Computed values

amorphous InGaZnO4 (cooled at 3 K/ps), O atom (neighbours Ga at 1.84 Å (which has 4 O), In at 2.10 Å (6 O), In at 2.12 Å (5 O); 2.5 Å from the defect) at interstitial H (charge -1; as H on metal; nearest metals Zn at 1.8 Å, In at 2.0 Å, In at 2.4 Å, Ga at 2.7 Å and Ga at 2.7 Å); HSE06 ΔSCF on r²SCAN geometries (remark: not checked against measurements; a learned potential made the glass; usually not the lowest form at this charge; without the cell's charged background, about 0.2 eV higher per unit of positive charge); ΔE_B(O 1s) with respect to the pristine-film O average -0.30 eV